| Compound | System | Functional | Remark | Result |
|---|---|---|---|---|
| Ir on Mo's site in amorphous MoN | mean over sites | PBEsol on r2SCAN geometries | not checked against measurements; a learned potential made the glass; only 2 sites gave a value; sites were chosen for an easy hop of the host's atom | impurity–vacancy binding energy with a neighboring V_Mo (positive values mean attraction) 0.35 eV |
| Si on Mo's site in amorphous MoN | mean over sites | PBEsol on r2SCAN geometries | not checked against measurements; a learned potential made the glass; some hops don't start from their lowest state; only 1 site gave a value; sites were chosen for an easy hop of the host's atom | impurity–vacancy binding energy with a neighboring V_Mo (positive values mean attraction) 0.76 eV; Q − Q_self for the vacancy hop, with Mo as the self-diffusing atom (barrier difference less binding) -1.56 eV |